Ta3CaPb2O9 [P4/mmm, no. 123], -0.5% (001) biaxial strain; PBEsol; mean density of states in a window of roughly ±0.4 eV centred on EF: 0.349 states/eV per atom; energy relative to the unstrained structure: 1.041 meV per atom; mean biaxial stress (tension positive): -2.284 GPa